DFT results

## the reaction CH3CH* → CH3* + CH* on Ni/Si-terminated NiSi(010) (axes b < a < c)
rev-vdW-DF2 results
remark: the surface itself rearranges
breaking C–C bond length in the transition state: 2.14 Å
magnitude of the imaginary vibrational wavenumber at the saddle point, slab kept rigid: 308 1/cm
net QTAIM charge on the adsorbate in the transition state: -1.03 e
ZPVE correction to the forward barrier height: -0.09 eV

## ZrOsGe (P-62m), r2SCAN structure
r²SCAN + SOC + Boltzmann transport with a constant mean free path results
remark: the same calculation in r2SCAN missed its lab check; so anisotropic that a polycrystal's value can lie far from the mean
Hall carrier density at 295 K from the absolute value of the average Hall coefficient: 1.55 ×10²² cm⁻³
Hall mobility at 295 K normalized to a 1 nm mean free path: 2.52 cm²/(V s)